EAM (force field) run on monoclinic Fe2PtCo6 (C2/m) finished: bulk modulus = 174 GPa
rVV10 run on monoclinic RhPoAt (C2/m) finished: bulk modulus = 37 GPa
PET-OMat-S (machine-learned potential) run on tetragonal CuNiAl4Ru4 (P4/m) finished: bulk modulus = 184 GPa
PET-OMAD-S (machine-learned potential) run on orthorhombic La2AlSi (Amm2) finished: bulk modulus = 59 GPa
rVV10 run on trigonal SnGeSSe3 (P3m1) (remark: doubtful: it relaxed to a cell whose proportions differ from the given one's by over 8%) finished: bulk modulus = 36 GPa
DFT (PBEsol) run on monoclinic LaLu3O6 (Cm) finished: bulk modulus = 139 GPa
DFT (PBEsol) run on cubic MgAg2Cu (Fm-3m) finished: bulk modulus = 101 GPa
MACE-MPA-0 (machine-learned potential) run on orthorhombic YCo2Ni2Sn6 (Fmm2) finished: bulk modulus = 92 GPa
r2SCAN meta-GGA run on BaRh3Ge2 (P6/mmm) finished: bulk modulus = 136 GPa
DFT (PBEsol) run on monoclinic K2HgCl4 (C2/m) finished: bulk modulus = 19 GPa
DFT (PBEsol) run on monoclinic SrCuInSe3 (P2_1/m) finished: bulk modulus = 48 GPa
MACE-MPA-0 (machine-learned potential) run on monoclinic Cu3Sc2InO6 (C2/m) finished: bulk modulus = 126 GPa
r2SCAN meta-GGA run on Ta5Te4 (I4/m) (remark: doubtful: it relaxed to a cell whose proportions differ from the given one's by over 8%) finished: bulk modulus = 60 GPa
EAM (force field) run on tetragonal Zr4CoAg (P4/mcc) finished: bulk modulus = 112 GPa
PET-OMat-S (machine-learned potential) run on monoclinic TaNb3Co2Si4 (C2) finished: bulk modulus = 205 GPa
r2SCAN meta-GGA run on triclinic MgHg2SSe2 (P1) finished: bulk modulus = 52 GPa
r2SCAN meta-GGA run on monoclinic KTlI2 (C2/m) finished: bulk modulus = 14 GPa
PET-OMat-S (machine-learned potential) run on triclinic Ti2Co3NiSiGe3 (P1) finished: bulk modulus = 153 GPa
DFT (PBEsol) run on trigonal HgBi2 (P-3m1) (remark: doubtful: it relaxed to a cell whose proportions differ from the given one's by over 8%) finished: bulk modulus = 30 GPa
HSE06 hybrid DFT run on monoclinic Y6SiS5 (C2/m) finished: bulk modulus = 91 GPa
MACE-MPA-0 (machine-learned potential) run on triclinic Zn3Cd3Sn5GeAs12 (P1) finished: bulk modulus = 54 GPa
PET-OMat-S (machine-learned potential) run on trigonal Cd4Zn4Se7Te (P3m1) finished: bulk modulus = 46 GPa
PET-OMAD-S (machine-learned potential) run on rhombohedral Ge2Si7C (R3m) finished: bulk modulus = 92 GPa
DFT (PBEsol) run on hexagonal Ti4AuC2As (P-6m2) finished: bulk modulus = 177 GPa
DFT (PBEsol) run on Ag7In3 (C2/m) finished: bulk modulus = 99 GPa
PET-OMAD-S (machine-learned potential) run on hexagonal LaScCu4 (P6/mmm) (remark: doubtful: it relaxed to a cell whose proportions differ from the given one's by over 8%) finished: bulk modulus = 78 GPa
DFT (PBEsol) run on monoclinic Mg3Hf2ZrN6 (C2/m) finished: bulk modulus = 194 GPa
MACE-MPA-0 (machine-learned potential) run on tetragonal V3FePt12 (P4/mmm) finished: bulk modulus = 253 GPa
MACE-MPA-0 (machine-learned potential) run on tetragonal Cu5Ag4 (I4/mmm) finished: bulk modulus = 104 GPa
PET-OMAD-S (machine-learned potential) run on cubic HfSi (Fm-3m) finished: bulk modulus = 121 GPa
PET-MAD-S 1.6 (machine-learned potential) run on KLaSSe (R3m) finished: bulk modulus = 36 GPa
MACE-MPA-0 (machine-learned potential) run on orthorhombic Zn7S3Te4 (Imm2) finished: bulk modulus = 46 GPa